NiAs-type nickel bismuthide, (10-10) facet, 10.7 Å thick film by DFT (r2SCAN) → work function Φ 4.2 eV
Mg3PAs (space group Pmm2) by DFT-PBEsol → calculated width of the largest electronic gap close to EF 1.180 eV, calculated energy separation between the highest filled and lowest empty states 1.180 eV